Simulation summary

| compound | symmetry | case | functional | remark | result |
|---|---|---|---|---|---|
| BaFeNbO6Pb | F-43m | - | r2SCAN | - | highest spin moment of any atom 4.129 Bohr magnetons; alloy formation enthalpy from the Fm-3m parent compounds Ba2FeNbO6 and Pb2FeNbO6 0.751 meV per atom |
| Co2Ge2NiPd | P3m1 | Mn substituting for Ni (Mn_Ni), 1/6 substitution | HSE06 | - | DOS near EF (about ±0.4 eV) 0.238 states/eV per atom; DOS spin polarization near EF -15.36 %; highest spin moment of any atom 3.587 Bohr magnetons |
| GeLa2Pt2Si3 | Amm2 | - | PBEsol | - | average volume per atom 19.5 Å³/atom |
| (100) platinum monoboride surface | I4/mmm | film thickness 3.8 Å | TM | doubtful: it includes the strain energy of another functional's geometry | surface energy per unit area 2.19 J/m^2 |
| Al5As4InP2 | Pm | neutral As vacancy defect (Vac_As) (site 3 of 4), 24-atom host supercell | r2SCAN | - | mean outward relaxation of the nearest neighbours around the defect -0.132 Å; max. displacement of host atoms 0.744 Å |
| Al2Ga3InN6 | Pmm2 | O substituting for N (O_N) (site 4 of 4), 8.33% O-doped | HSE06 | - | computed largest energy gap near the Fermi level 1.881 eV; computed gap between the highest occupied and lowest unoccupied levels 0.000 eV |
| (11-20) Sc2SeTe surface | R-3m | film thickness 13.8 Å | HISS | doubtful: it includes the strain energy of another functional's geometry | surface energy per unit area 0.75 J/m^2 |
| AlPdPt2 | Fmmm | neutral antisite Al on the Pt sublattice (Al_Pt) (12-fold site), 32-atom host supercell | HSEsol | - | DOS near EF (about ±0.4 eV) 0.345 states/eV per atom |
| Co2Fe3Ni2Ru | Fmm2 | - | PBEsol | - | average volume per atom 10.9 Å³/atom |
| (001) Ge3Te4 surface | C2/m | film thickness 12.4 Å | GAM | doubtful: it includes the strain energy of another functional's geometry | surface energy per unit area -0.03 J/m^2 |
| (100) CoNb8 surface | I4/mmm | film thickness 9.6 Å | PBEsol | - | E_vac − EF 3.83 eV |
| CNi6Zn2 | P4/mmm | B substituting for C (B_C), 1/4 substitution | HSEsol | - | DOS near EF (about ±0.4 eV) 0.278 states/eV per atom |
| BaPtZn | P63/mmc | (11-20) surface, 6.6 Å film | PBEsol | - | DOS near EF (about ±0.2 eV) 0.425 states/eV per atom |
| K4LiCuAsSb | Cm | - | PBEsol | - | K0 19 GPa |
| F2MgZn | R-3m | - | PBEsol | - | average volume per atom 16.5 Å³/atom |
| SnZnSe2 | P63mc | neutral Sn vacancy, 32-atom cell | OFR2 | - | computed largest energy gap near the Fermi level 0.636 eV; computed gap between the highest occupied and lowest unoccupied levels 0.000 eV |